Calculated properties

r2SCAN+rVV10 gives a surface Ir atom (bonded to 9 Ir, and to N of the adsorbate; 0.2 Å above the adsorbate-free surface's top heavy atom) beside reacted N2O (split into N2 (on Ir) and O (on Ir)) on pristine Ir(111) (coverage 0.98 per nm²) (remark: other products may be lower) a length of the shortest iridium–iridium bond of 2.71 angstrom, a max. Ir-Ir bond distance of 2.82 angstrom and an iridium–nitrogen bond distance to the adsorbate of 1.93 angstrom.